Simulation summary

W7Nb [P-4m2, #115] by r2SCAN meta-GGA => density of states within about 0.2 eV of the Fermi level 0.438 states/eV per atom
Na2ScBiSb [P4/nmm, #129], P = 1 GPa by GGA-PBEsol => density of states within about 0.2 eV of the Fermi level 0.840 states/eV per atom
Mg2Cu3O5 [Imm2, #44] by r2SCAN meta-GGA => density of states within about 0.2 eV of the Fermi level 0.754 states/eV per atom
CdMnO2 [R-3m, #166], biaxially strained by -2.4% in the (0001) plane by AM05 (remark: doubtful) => density of states within about 0.2 eV of the Fermi level 0.193 states/eV per atom, spin polarisation near the Fermi level 83.41 %
hafnium ditelluride [P-3m1, #164] by vdW-DF-C09 => density of states within about 0.2 eV of the Fermi level 0.282 states/eV per atom, mean Fermi velocity 5.120 10⁵ m/s, Drude plasma energy (mean over directions) 2.798 eV, Drude plasma energy (along c) 1.912 eV, resistivity times mean free path, ρλ (mean over directions) 36.13 10⁻¹⁶ Ω m², resistivity times mean free path, ρλ (in the basal plane) 28.77 10⁻¹⁶ Ω m²
InGa3P2Sb2 [R3m] by r2SCAN meta-GGA => density of states within about 0.2 eV of the Fermi level 0.019 states/eV per atom
ThPt2Si2 [I4/mmm, #139] by GGA-PBEsol => density of states within about 0.2 eV of the Fermi level 0.503 states/eV per atom
K2AgBiSb2 [P-4m2, #115] by GGA-PBE (remark: doubtful) => density of states within about 0.2 eV of the Fermi level 0.139 states/eV per atom
NbZn2 [Fd-3m, #227] by GGA-PBEsol (remark: doubtful) => density of states within about 0.2 eV of the Fermi level 0.354 states/eV per atom
Fe6GaSn [P-6m2, #187] by GGA-PBE => density of states within about 0.2 eV of the Fermi level 0.588 states/eV per atom, spin polarisation near the Fermi level -24.79 %, largest spin moment on one atom 2.249 μB
antimony arsenide [R3m, #160], +4.5% shear deformation between [11-20] and [0001] by DFT-LDA => density of states within about 0.2 eV of the Fermi level 0.084 states/eV per atom, energy relative to the unstrained cell 7.586 meV/atom, shear stress 2.083 GPa
NiCuSe2S2 [P2/m], +0.5% uniaxial strain along [001] by GGA-PBEsol => density of states within about 0.2 eV of the Fermi level 0.543 states/eV per atom, energy relative to the unstrained cell 0.080 meV/atom, uniaxial stress, positive in tension 0.357 GPa
NbSnS3Se [P3m1] by r2SCAN meta-GGA => density of states within about 0.2 eV of the Fermi level 0.357 states/eV per atom
Fe7W [Im-3m], +0.75% shear strain between [110] and [001] by GGA-PBEsol => density of states within about 0.2 eV of the Fermi level 0.599 states/eV per atom, spin polarisation near the Fermi level 6.59 %, largest spin moment on one atom 2.410 μB, energy relative to the unstrained cell 0.308 meV/atom, shear stress 1.103 GPa
NbCr [R-3m] by GGA-PBEsol => density of states within about 0.2 eV of the Fermi level 1.059 states/eV per atom, mean Fermi velocity 4.523 10⁵ m/s
ZrNbF6 [Fm-3m, #225] by TPSS => density of states within about 0.2 eV of the Fermi level 1.087 states/eV per atom
ZrRuN2 [P-3m1, #164] by LDA (VWN) => density of states within about 0.2 eV of the Fermi level 0.730 states/eV per atom
LiMgH2 [P4/mmm, #123], P = 10 GPa by DFT-LDA => density of states within about 0.2 eV of the Fermi level 0.197 states/eV per atom, mean Fermi velocity 6.738 10⁵ m/s
CrTaN2 [R-3m, #166] by GGA-PBEsol => density of states within about 0.2 eV of the Fermi level 0.483 states/eV per atom, mean Fermi velocity 5.358 10⁵ m/s, spin polarisation near the Fermi level -6.24 %, largest spin moment on one atom 1.876 μB
TiPdSi4 [Amm2, #38] by GGA-PBEsol => density of states within about 0.2 eV of the Fermi level 0.601 states/eV per atom
sulfur [Pm-3m, #221] by PBE+D3(BJ) => density of states within about 0.2 eV of the Fermi level 0.445 states/eV per atom
HfTa3NbC5 [I4mm, #107], biaxially strained by +1.5% in the (100) plane by BLYP => density of states within about 0.2 eV of the Fermi level 0.318 states/eV per atom
Zr6AgGa2 [P-62m, #189] by GGA-PBE => density of states within about 0.2 eV of the Fermi level 1.056 states/eV per atom
Cu3Mg2CdP4 [P-42m, #111] by TPSS => density of states within about 0.2 eV of the Fermi level 0.493 states/eV per atom